DFT results

SnAl6ZnN8 in Pm, #6, neutral N vacancy (VN) (site 4 of 6), 32-atom cell / DFT-PBE / total spin moment m_s of the cell: 1 μB / largest atomic spin magnetic moment: 0.105 μB
TaAsO5 in P4/nmm, #129, neutral O vacancy (VO) (next to 2 Ta), 28-atom cell / DFT-PBE (remark: doubtful: the moment doesn't fit the electron count, so bands are partly filled on this k-mesh) / total spin moment m_s of the cell: 1.333 μB / largest atomic spin magnetic moment: 0.508 μB
Mg2SeTe in Pmn2_1, #31, As on the Te site (AsTe), 1 in 8 / DFT-PBEsol (remark: doubtful: the moment doesn't fit the electron count, so bands are partly filled on this k-mesh) / total spin moment m_s of the cell: 0.778 μB / largest atomic spin magnetic moment: 0.193 μB
GeSiO4 in C2, Sb substituting for Ge, 1 in 6 / PBE+D3(BJ) / total spin moment m_s of the cell: 1 μB / largest atomic spin magnetic moment: 0.469 μB
Na2AgSb in Cmcm, Ge substituting for Sb, 12.5% Ge / DFT-PBE / total spin moment m_s of the cell: 0.925 μB / largest atomic spin magnetic moment: 0.189 μB
Si5GeN8 in Pm, #6, O on the N site (ON) (site 3 of 8), 1 in 16 / DFT-PBE / total spin moment m_s of the cell: 1 μB / largest atomic spin magnetic moment: 0.121 μB
Mg2GeSiN4 in Pc, #7, neutral N vacancy (VN) (site 3 of 4), 32-atom cell / DFT-PBE / total spin moment m_s of the cell: 1 μB / largest atomic spin magnetic moment: 0.140 μB
Mg2SnSiO6 in R3, Al substituting for Si, 1 in 7 / DFT-PBEsol / total spin moment m_s of the cell: 0.979 μB / largest atomic spin magnetic moment: 0.043 μB
GeS2 in C2/m, #12, Bi on the Ge site (BiGe), 1 in 12 / DFT (LDA) / total spin moment m_s of the cell: 0.989 μB / largest atomic spin magnetic moment: 0.221 μB
AlCl3, Cd on the Al site (CdAl) in a sheet, 1 in 8 / DFT-PBE / total spin moment m_s of the cell: 1 μB / largest atomic spin magnetic moment: 0.049 μB
NbTaLi2O6 in R3, #146, neutral Li on the Ta site (LiTa), 40-atom cell / DFT-PBE / total spin moment m_s of the cell: 4 μB / largest atomic spin magnetic moment: 1.055 μB
rock-salt SrS in Fm-3m, neutral H interstitial, 32-atom cell / DFT-PBEsol / total spin moment m_s of the cell: 1 μB / largest atomic spin magnetic moment: 0.490 μB
Si-I, substitutional P (PSi), 1 in 54 / DFT (LDA) (remark: doubtful) / total spin moment m_s of the cell: 0.000 μB / largest atomic spin magnetic moment: 0.000 μB
MoW3SSe7 in P3m1, #156, neutral Se on the W site (SeW) (site 1 of 3), 36-atom cell / rev-vdW-DF2 (remark: doubtful) / total spin moment m_s of the cell: 0.106 μB / largest atomic spin magnetic moment: 0.030 μB
Zr2SiGeO8 in C2, #5, neutral Zr vacancy (VZr) (site 2 of 2), 24-atom cell / SCAN / total spin moment m_s of the cell: 4 μB / largest atomic spin magnetic moment: 0.651 μB
W2S3Se in P3m1, #156, neutral W vacancy (VW) (next to 6 S), under +1% of biaxial strain in the (0001) plane, 24-atom cell / hybrid DFT (HSE06) (remark: doubtful) / total spin moment m_s of the cell: 0.000 μB